First-principles data

At the PBE level, Zn2CaN2 (#164) shows a CBM effective mass of 0.10 m₀. According to PBEsol, HfZrO4 (P-4m2) (-1.6% uniaxial strain along [110]) has a mean lateral strain ε_lat of 0.355 %.